First-principles data

Q: What does DFT-HSE06 give for Al3 Co2 Ni1 (P3m1, no. 156)?
A: The density of states within about 0.2 eV of the Fermi level is 0.234 states/eV per atom, the spin polarisation near the Fermi level is 37.58 % and the largest spin moment on one atom is 1.892 μB.

Q: What does DFT-PBEsol give for Pt3 Rh5 (P4/mmm, no. 123)?
A: The density of states within about 0.2 eV of the Fermi level is 1.640 states/eV per atom, the shear modulus (Hill average) is 140.3 GPa, the Young's modulus (Hill average) is 362.9 GPa, the elastic constant C11 is 496.3 GPa, the elastic constant C12 is 164.6 GPa and the elastic constant C13 is 222.2 GPa.

Task: estimate the DFT-r2SCAN result for Ag1 Al1 Co2 (P-6m2, no. 187).
Answer: density of states within about 0.2 eV of the Fermi level 0.529 states/eV per atom, mean Fermi velocity 3.609 10⁵ m/s, spin polarisation near the Fermi level -29.64 % and largest spin moment on one atom 1.628 μB

Task: estimate the DFT-r2SCAN result for As2 Au1 Hf6(10-10) (P-62m, no. 189) (film thickness 19.3 Å).
Answer: density of states within about 0.2 eV of the Fermi level 0.726 states/eV per atom

Task: estimate the DFT-r2SCAN result for a (100) thin film of Ru1 Si2 Ti2 (~9 Å thick, indexed on the ordered crystal's axes, outermost Ti replaced by Hf).
Answer: density of states within about 0.2 eV of the Fermi level 0.553 states/eV per atom

Q: What does DFT (LDA) give for As1 Ge1 Nb1(100) (P4/nmm, no. 129) (film thickness 5.3 Å)?
A: The density of states within about 0.2 eV of the Fermi level is 0.957 states/eV per atom.

Task: estimate the r2SCAN+rVV10 result for Cu1 Ni1 Sb2(11-20) (P-3m1, no. 164) (film thickness 8.1 Å).
Answer: density of states within about 0.2 eV of the Fermi level 0.399 states/eV per atom

Q: What does DFT-r2SCAN give for Al1 Fe2(110) (I41/amd, no. 141) (film thickness 7.6 Å)?
A: The density of states within about 0.2 eV of the Fermi level is 0.537 states/eV per atom, the spin polarisation near the Fermi level is -40.04 % and the largest spin moment on one atom is 2.972 μB.

Q: What does HISS give for Hf3 Te2 (I4/mmm, no. 139)?
A: The density of states within about 0.2 eV of the Fermi level is 0.306 states/eV per atom.

Task: estimate the DFT-PBEsol result for a (010) thin film of Co1 Ge1 Pt1 (thickness ≈ 9 Å, indices referred to the ordered cell).
Answer: density of states within about 0.2 eV of the Fermi level 0.951 states/eV per atom

Q: What does PBEsol+SOC give for Al1 Zn1 Zr2(100) (I4/mmm, no. 139) (film thickness 10.7 Å)?
A: The density of states within about 0.2 eV of the Fermi level is 1.004 states/eV per atom.

Q: What does DFT-PBEsol give for Au1 Ga1 Hf4 N2(11-20) (P-6m2, no. 187) (film thickness 6.4 Å)?
A: The density of states within about 0.2 eV of the Fermi level is 0.587 states/eV per atom.

Q: What does WC give for rock-salt yttrium monoselenide(001) (film thickness 8.5 Å)?
A: The density of states within about 0.2 eV of the Fermi level is 0.412 states/eV per atom.

Q: What does DFT-r2SCAN give for Ag1 Mg1 Sn2 Sr1(100) (I-4m2, no. 119) (film thickness 6.9 Å)?
A: The density of states within about 0.2 eV of the Fermi level is 0.428 states/eV per atom.

Q: What does DFT-HSE06 give for Ir4 Pt5(100) (I4/mmm, no. 139) (film thickness 12.4 Å)?
A: The density of states within about 0.2 eV of the Fermi level is 0.934 states/eV per atom.

Q: What does DFT (LDA) give for a (311) film of NiSi2 (about 15 Å thick, with Al for the outermost Si)?
A: The density of states within about 0.2 eV of the Fermi level is 0.330 states/eV per atom.

Q: What does optB88-vdW give for N1 Nb1 Ta1(001) (P21/m, no. 11) (film thickness 10.8 Å)?
A: The density of states within about 0.2 eV of the Fermi level is 0.766 states/eV per atom.

Task: estimate the DFT-PBEsol result for the (100) surface of YNbSn (P4/nmm) (8.3 Å film) (remark: doubtful).
Answer: density of states within about 0.2 eV of the Fermi level 0.856 states/eV per atom

Q: What does MS-B86bl give for the (101) surface of Nb5Mo4Al (P4/mmm) (9.5 Å film)?
A: The density of states within about 0.2 eV of the Fermi level is 0.959 states/eV per atom.

Task: estimate the DFT-HSE06 result for Co1 In8(10-10) (P-62m, no. 189) (film thickness 6.7 Å) (remark: doubtful).
Answer: density of states within about 0.2 eV of the Fermi level 0.558 states/eV per atom

Q: What does DFT-PBEsol give for La1 Ni2 Si2(100) (P4/nmm, no. 129) (film thickness 8.1 Å)?
A: The density of states within about 0.2 eV of the Fermi level is 0.459 states/eV per atom.

Task: estimate the HISS result for the (100) surface of Ba6PdAg5 (Cmmm) (8.4 Å film).
Answer: density of states within about 0.2 eV of the Fermi level 0.704 states/eV per atom

Q: What does DFT-PBEsol give for As1 Ba1 Sb1(010) (P21/m, no. 11) (film thickness 6.4 Å) (remark: doubtful)?
A: The density of states within about 0.2 eV of the Fermi level is 0.640 states/eV per atom.

Q: What does HISS give for Pd5 Se1(010) (C2/m, no. 12) (film thickness 6.5 Å)?
A: The density of states within about 0.2 eV of the Fermi level is 0.416 states/eV per atom.